Task: estimate the r²SCAN result for Cr₃GaC (Pm3̄m).
Answer: shear modulus 126 GPa and E-modulus 292 GPa

Q: What does r²SCAN give for LaTcAsO (P4/nmm)?
A: The net magnetic moment μ is 0.22 μ_B/atom.

Task: estimate the HSE06 result for Na3LiBe4F12 (Ia-3).
Answer: calculated energy gap 10.32 eV

Q: What does r²SCAN give for Ag₂O₃ (Fdd2) (remark: the crystal is unstable)?
A: The ΔE for O₂ release is -0.80 eV per molecule.

Task: estimate the r²SCAN result for NbCoRuBe (F4̄3m).
Answer: density 8.61 g/cc, cohesion energy 5.56 eV per atom and electronic DOS g(E_F) 0.09 per eV per atom

Q: What does r²SCAN give for HgCd(SCN)₄ (I4̄)?
A: The formation energy per atom is 0.15 eV per atom.

Q: What does HSE06 give for BaCaSn (Pnma)?
A: The net magnetic moment μ is 0.00 μ_B/atom.

Task: estimate the r2SCAN+U+rVV10 result for LiMnSi₂O₆ (Cmce).
Answer: density 3.33 g/cc and formation energy ΔE_cp relative to the most competing phases 49 meV per atom